HSE06-D3//r2SCAN+rVV10 run on NF₃/α-Al₂O₃(0001) (clean surface), coverage 0.73 per nm², intact (remark: not checked against measurements; at best metastable, as a reacted form is lower in r2SCAN+rVV10) finished: binding energy to the surface (negative if bound) = -0.56 eV
harmonic transition-state theory on rev-vdW-DF2 run on loss of one F atom from adsorbed SiCl₂F₂ to the surface, forming SiCl₂F* and F*, on Si-terminated NiSi₂(111) (remark: this method missed its lab check on barriers; DFT didn't follow the whole path) finished: log10(k1/s⁻¹), forward step, T = 200 °C = 2.3, log10(k1/s⁻¹), forward step, T = 300 °C = 4.0, log10(k1/s⁻¹), forward step, T = 400 °C = 5.2, log10 of the backward rate constant in site⁻¹ s⁻¹ at 300 °C and unit coverages = -2.1, common logarithm of the reaction probability per molecule striking the surface from the gas at 300 °C = -9.6
HSE06 on r2SCAN geometries run on a-InGaO (In:Ga = 1:1), O atom (neighbours Ga at 1.86 Å (which has 3 O), In at 2.20 Å (6 O), In at 2.21 Å (6 O), In at 2.40 Å (6 O); 3.1 Å from the defect) at an O vacancy (charge +1; the missing O was bonded to 1 In and 2 Ga; nearest metals Ga at 1.7 Å, In at 1.9 Å, Ga at 2.6 Å, Ga at 3.3 Å and In at 3.4 Å) (remark: a learned potential made the glass; this form is never the stable one in HSE06) finished: atomic s spin population ρs in the PAW sphere = 0.003 electrons, p component of the local spin magnetization in the PAW sphere = 0.033 electrons
r2SCAN + T-matrix and Boltzmann transport run on β-Si₃N₄, point defect As_Si, charge +1, no free-carrier scattering, 1e20 defects/cm³, 300 K, relaxation-time approximation (remark: this method missed its lab check on dopants that give free carriers; the defect's scattering is probably a little low; this method makes the pure crystal's conductivity far too high) finished: 50% accumulation frequency of the lattice thermal conductivity = 3.5 THz, phonon mean free path at 50% cumulative thermal conductivity = 380 nm